First-principles data

PBEsol run on MgLa3Y2 (space group P4/mmm, No. 123), ε_[110] = +0.75%, uniaxial (remark: without LO-TO splitting) finished: highest Γ-point phonon frequency = 197 cm-1
PBEsol run on W3Cr (space group Cmmm, No. 65) finished: formation energy per atom = 0.1 eV per atom
MS-B86bl run on BaAgZnAs2 (space group I-4m2, No. 119) finished: volume = 23 Å³/atom
HSE06 run on MgHg2Te3 (space group I-4m2, No. 119), in the CdHg2Te3 lattice finished: computed lowest direct bandgap = 0.822 eV
PBEsol run on Sc3BC3 (space group P4/mmm, No. 123) finished: volume = 12 Å³/atom
HISS run on BaCuInSi2 (space group I-4m2, No. 119) finished: computed bandgap = 0.0 eV
HSE06 run on Rb2YSbTe4 (space group P2/m, No. 10) finished: computed bandgap = 1.7 eV
PBEsol run on Hg3BeSe2Te2 (space group R3m, No. 160) finished: volume = 29 Å³/atom
HSE06 run on Cs2MgH4 (space group I4/mmm) finished: computed bandgap = 4.0 eV
r2SCAN run on KNbS2 (space group P-6m2, No. 187) finished: min. optical phonon freq. at Γ (imag. as negative) = 117.2 cm-1, average lattice thermal conductivity at 300 K = 14.36 W m⁻¹ K⁻¹, lattice thermal conductivity perpendicular to the c axis at 300 K = 17.77 W m⁻¹ K⁻¹, c-axis phonon thermal conductivity κph at T = 300 K = 7.528 W m⁻¹ K⁻¹, direction-averaged lattice contribution to the thermal conductivity at 300 K with every element isotopically pure = 14.66 W m⁻¹ K⁻¹
HSEsol+SOC run on ordered CsLi2P0.5Sb0.5 (space group Pmm2, No. 25) finished: computed lowest direct bandgap = 1.244 eV, hole effective mass (harmonic mean over directions) = 0.397 m0, G_Hill = 11.67 GPa, VRH Young's modulus = 29.26 GPa, νH = 0.253, longitudinal sound speed in the polycrystalline material = 3.232 km s⁻¹
SevenNet-l3i5 (machine-learned potential) run on Zr4V2C3 (space group P31m, No. 157) (remark: without LO-TO splitting) finished: highest Γ-point phonon frequency = 639 cm-1
MACE-MPA-0+D3(BJ) (machine-learned potential) run on LuZnPO (space group R-3m) finished: elastic constant C44 = 48.09 GPa, νH = 0.296, longitudinal sound speed in the polycrystalline material = 5.065 km s⁻¹, vt (polycrystal) = 2.724 km s⁻¹, θD from elastic constants = 363.0 K
r2SCAN run on ZrTi4VN6 (space group P3m1, No. 156) finished: formation energy per atom = -1.8 eV per atom
LDA run on OsSi4P4 (space group P1, No. 1), ε_[010] = -3%, uniaxial finished: computed lowest direct bandgap = 1.727 eV
PBEsol run on Rb2PdCl3Br (space group Amm2, No. 38) finished: volume = 33 Å³/atom
HSE06 run on CrSnO2 (space group P63/mmc), +0.75% biaxial strain in the (11-20) plane finished: magnetic moment = 0.7 μ_B/atom
r2SCAN run on Ba2NF (space group R-3m, No. 166) (remark: doubtful) finished: εs = 140
HISS+SOC run on BaCa2Zn (space group P4/mmm, No. 123) finished: computed bandgap = 0.0 eV
HSE06 run on TiGeO4 (space group P2/c, No. 13), in the SnGeO4 lattice finished: computed bandgap = 3.7 eV
HSEsol run on ordered K0.5Na0.5TlSi (space group P4mm, No. 99) finished: computed bandgap = 0.0 eV
LDA run on Ru2CoAl3 (space group P4/mmm, No. 123) finished: electronic density of states near the Fermi level (within about 0.2 eV) = 0.677 states/eV per atom
HSE06 run on CdHfN2 (space group R-3m), on the lattice of ZnHfN2 finished: computed lowest direct bandgap = 2.868 eV
PBEsol run on CdZn2HgSeTe3 (space group Cm), +1% biaxial strain in the (001) plane finished: volume = 30 Å³/atom